{"formula": "3R-ZrCl2", "sg": "R3m", "xc": "HSE06", "calculated band-gap energy [eV]": 1.42}
{"formula": "half-Heusler LiZnP", "xc": "r2SCAN", "formation energy from the elements [eV/atom]": -0.66}
{"formula": "Ca2Au2O3", "sg": "Pmm2", "xc": "r2SCAN", "formation energy from the elements [eV/atom]": -1.87}
{"formula": "SrRu2Si", "sg": "Pmma, no. 51", "xc": "r2SCAN", "remark": "the magnetic order is undecided", "net magnetic moment μ [μB per atom]": 0.50}
{"formula": "Sc2NiGa", "sg": "Fm-3m", "xc": "r2SCAN", "net magnetic moment μ [μB per atom]": 0.00}
{"formula": "AgInO(AsO4)", "sg": "P-1, no. 2", "xc": "r2SCAN+rVV10", "crystal density [g/cm^3]": 5.78, "energy relative to the most stable decomposition products [meV/atom]": 62, "E_coh per atom [eV/atom]": 4.13}
{"formula": "GdCo2Ga2", "sg": "I4/mmm, no. 139", "case": "(001) slab", "xc": "r2SCAN", "electron work function [eV]": 3.02}
{"formula": "In4WO5", "sg": "I4, no. 79", "xc": "r2SCAN", "net magnetic moment μ [μB per atom]": 0.00}
{"formula": "IrV2O5", "sg": "Pc", "xc": "r2SCAN+U", "volume per atom [Å³ per atom]": 10.5}
{"formula": "tetragonal spinel Cu2GeO4", "xc": "r2SCAN", "volume per atom [Å³ per atom]": 10.8}
{"formula": "SrY3HfN5", "sg": "P21/m, no. 11", "xc": "r2SCAN+rVV10", "volume per atom [Å³ per atom]": 14.4}
{"formula": "Y3SiN4F", "sg": "P63mc", "xc": "diffusion Monte Carlo on cohesion (with LDA's fixed nodes)", "DMC cohesive energy [eV/atom]": 6.31}
{"formula": "Sr3Nb2CS4", "sg": "Pm, no. 6", "xc": "r2SCAN", "formation energy from the elements [eV/atom]": -1.74}
{"formula": "Al2SiO5", "sg": "Cmc21, no. 36", "xc": "r2SCAN", "K0 [GPa]": 93, "measured": "Al2SiO5 (sillimanite, Pnma): bulk modulus = 175.1 GPa (single crystal, Voigt average of single-crystal stiffnesses, Brillouin scattering)"}
{"formula": "Bi2Sb2TeSe5", "sg": "P-1, no. 2", "xc": "r2SCAN+rVV10", "energy relative to the most stable decomposition products [meV/atom]": 27}
{"formula": "Ba2FeCrO5", "sg": "Imma, no. 74", "xc": "r2SCAN+U", "net magnetic moment μ [μB per atom]": 0.00}
{"formula": "BaCaPtAs2", "sg": "C2/m, no. 12", "case": "no spin", "xc": "r2SCAN", "formation energy from the elements [eV/atom]": -1.13}
{"formula": "Ti4CrGa3", "sg": "I4/mcm, no. 140", "xc": "r2SCAN", "net magnetic moment μ [μB per atom]": 0.38}
{"formula": "Tl4SnS4", "sg": "C2/m, no. 12", "xc": "r2SCAN+rVV10", "calculated minimum vertical gap between the valence and conduction bands [eV]": 0.87, "measured": "Tl4SnS4 (P21/c): band gap = 2.0 eV"}
{"formula": "Li5Fe4Co2As6", "sg": "Pmm2, no. 25", "xc": "r2SCAN", "net magnetic moment μ [μB per atom]": 0.00}
{"formula": "Ta13Ir12Cu2", "sg": "I4/mmm, no. 139", "xc": "r2SCAN", "net magnetic moment μ [μB per atom]": 0.00}
{"formula": "clinopyroxene CaMnSi2O6", "xc": "r2SCAN+U", "maximum local magnetic moment [μ_B]": 4.22, "magnetisation μ0M [T]": 0.00, "magnetic energy difference ΔE = E_other − EFM (lowest-energy other order) [meV per magnetic atom]": -8}
{"formula": "SrTa2H6", "sg": "Cc", "xc": "r2SCAN", "net magnetic moment μ [μB per atom]": 0.00}
{"formula": "YMnScGaO6", "sg": "P31m, no. 157", "xc": "r2SCAN", "formation energy from the elements [eV/atom]": -2.99}